First-principles data

Q: What does rev-vdW-DF2 give for the band of the umbrella of CH3 bonded to Ge (one mode per cell) at the reacting site after the step SiH3CH3(g) → SiH3* + CH3* (at neighbouring atoms of two dimers in one row (bare Ge and bare Ge)) on otherwise H-covered Si(001)-2×1 (2.4 nm² cell) (remark: the product may have lower forms)?
A: The harmonic wavenumber is 1200 cm-1.